{"formula": "LiNb2O5", "sg": "Cmcm", "xc": "r2SCAN meta-GGA", "ΔHf [eV per atom]": -2.75}
{"formula": "AgBiTi2O6", "sg": "I4mm", "xc": "r2SCAN meta-GGA", "calculated density [g/cm³]": 6.64, "cohesive energy (E_coh) [eV per atom]": 5.46}
{"formula": "K4CdP2", "sg": "R-3m", "xc": "r2SCAN meta-GGA", "calculated density [g/cm³]": 2.17, "decomposition energy (negative if stable) [meV/atom]": -68, "cohesive energy (E_coh) [eV per atom]": 2.08}
{"formula": "Ca2IrAl", "sg": "R3m", "xc": "isotropic Eliashberg theory in PBEsol", "superconducting transition temperature from isotropic Eliashberg theory [K]": 0.4}
{"formula": "GaGeSe", "sg": "P63mc", "xc": "r2SCAN+rVV10", "CBM effective mass [mₑ]": 0.11}
{"formula": "KBi3O6", "sg": "R3", "xc": "r2SCAN meta-GGA", "electronic dielectric constant": 6.07, "lowest optical phonon frequency ω_opt(Γ) [cm^-1]": 71, "frequency of the highest optical mode at the Γ point (LO–TO splitting included) [cm^-1]": 613, "average frequency ω_avg of the polar lattice vibrations [cm^-1]": 114}
{"formula": "RbAuCl3", "sg": "Pm-3m", "xc": "r2SCAN+rVV10", "magnetization M [μB per atom]": 0.00}
{"formula": "NiCuBe2", "sg": "P4/mmm", "xc": "r2SCAN meta-GGA", "spin polarization of the current (negative for minority spin) [%]": 0.0, "smallest unscreened plasma frequency for any polarisation direction [eV]": 6.58, "maximum plasma frequency over all directions [eV]": 6.94, "average resistivity–mean free path product [10⁻¹⁶ Ω m²]": 8.5, "best-axis resistivity scaling figure of merit ρ0 × λ [10⁻¹⁶ Ω m²]": 8.0, "resistivity times electron mean free path along the axis where the product is largest [10⁻¹⁶ Ω m²]": 9.5}
{"formula": "CaMg5Sb4", "sg": "P-3m1", "xc": "r2SCAN meta-GGA", "electronic dielectric constant": 9.95}
{"formula": "Li2Ba4Cd3P6", "sg": "Cmcm", "xc": "HSE06 hybrid DFT", "calculated smallest valence-to-conduction band separation at the same k-point [eV]": 1.13}
{"formula": "CsScTe3", "sg": "P21/c", "xc": "r2SCAN meta-GGA", "calculated bandgap energy [eV]": 1.20}
{"formula": "Ba2NbO4", "sg": "I4/mmm", "xc": "r2SCAN+rVV10", "ΔHf [eV per atom]": -3.09}
{"formula": "TlIn3Br4", "sg": "Pmmn", "xc": "a fit to the RPA's screening (on r2SCAN's bands)", "inverse screening length [Å⁻¹]": 1.13}
{"formula": "AsTeI", "sg": "C2/m", "xc": "r2SCAN+rVV10", "CBM effective mass [mₑ]": 0.25}
{"formula": "Sr2Mg3Ag", "sg": "R-3m", "xc": "DFT (PBE)", "mean atomic volume [Å³ per atom]": 29.3}
{"formula": "LiLa3Bi5", "sg": "P63/mcm", "xc": "r2SCAN+rVV10", "mean atomic volume [Å³ per atom]": 29.9}
{"formula": "Na2HfF6", "sg": "P-3m1", "xc": "HSE06 hybrid DFT", "calculated bandgap energy [eV]": 8.63}
{"formula": "LiBeB", "sg": "P21/m", "xc": "r2SCAN meta-GGA", "mean atomic volume [Å³ per atom]": 10.7}
{"formula": "ThP2", "sg": "Pnma", "xc": "r2SCAN meta-GGA", "mean atomic volume [Å³ per atom]": 22.0}
{"formula": "Sr3Al2N4", "sg": "Pnna", "xc": "r2SCAN meta-GGA", "calculated density [g/cm³]": 4.39, "decomposition energy (negative if stable) [meV/atom]": -31, "cohesive energy (E_coh) [eV per atom]": 4.74, "expt.": "Sr3Al2N4 (orthorhombic): density 4.38 g/cm³ (single crystal, calculated from lattice parameters)"}
{"formula": "PdPt2In2Sn", "sg": "Cmmm", "xc": "r2SCAN+rVV10", "calculated density [g/cm³]": 11.54, "decomposition energy (negative if stable) [meV/atom]": 124, "cohesive energy (E_coh) [eV per atom]": 4.72, "N(EF) [per eV per atom]": 0.48}
{"formula": "Fr2PoO3", "sg": "Pnma", "xc": "r2SCAN meta-GGA", "ΔHf [eV per atom]": -1.35}
{"formula": "LiTl2YCl6", "sg": "Fm-3m", "xc": "r2SCAN meta-GGA", "ΔHf [eV per atom]": -1.96}
{"formula": "TiV2B4C", "sg": "R-3m", "xc": "r2SCAN meta-GGA", "magnetization M [μB per atom]": 0.00}